| Crystal | Symmetry | Case | Theory | Result |
|---|---|---|---|---|
| trigonal Ga2AlP2As | #156 | +2% strain along the [1-100] axis, no transverse cell relaxation | PBEsol | E_strained − E_unstrained 3.739 meV atom⁻¹; applied uniaxial stress (σ > 0 for tension) 2.911 GPa |
| trigonal InGa2PBi2 | #156 | - | PBEsol | mean atomic volume 29.5 Å^3/atom |